GGA-PBEsol run on ScAg3As2O8 [C2/m], +1% [010] uniaxial strain (remark: without LO-TO splitting) finished: highest-frequency Γ mode without LO–TO splitting = 817 cm^-1
r²SCAN run on BeAg2TiS4 [I-42m], -1% [100] uniaxial strain finished: total energy per atom referenced to zero strain = 0.239 meV/atom, uniaxial normal stress (compression negative) = -0.370 GPa
HSE run on HgBe4S5 [I-4m2], -1% [110] uniaxial strain finished: calculated lowest direct bandgap = 3.068 eV
HSE run on SiGeC2 [P-4m2] (remark: doubtful: it includes the strain energy of another functional's geometry) finished: formation energy referenced to the F-43m phases of SiC and GeC = 7.875 meV/atom
r²SCAN run on NaTbO2 [I41/amd] finished: net magnetization = 1.50 μB/atom
PET-OMat-S (machine-learned potential) run on ZnTiN2 [I-42d] finished: atomic volume = 12.3 Å^3/atom
MACE-MPA-0 (machine-learned potential) run on Ge4TeSe7 [P3m1] finished: arithmetic mean of the Voigt and Reuss shear moduli = 8.47 GPa, E_VRH = 22.65 GPa, frequency of the highest optical mode at Γ in the computed cell = 215.4 cm^-1, Hill-averaged Poisson ratio = 0.337, isotropic aggregate V_P = 2.526 km/s, transverse elastic wave velocity in the polycrystal = 1.252 km/s
GGA-PBEsol run on CdSbAs [P3m1] finished: electronic density of states near the Fermi level (within about 0.2 eV) = 0.373 states/eV per atom, ⟨v_F⟩ = 8.606 10⁵ m/s, arithmetic mean of the Voigt and Reuss shear moduli = 23.64 GPa, E_VRH = 61.92 GPa, single-crystal elastic constant C11 = 89.78 GPa, single-crystal elastic constant C12 = 28.90 GPa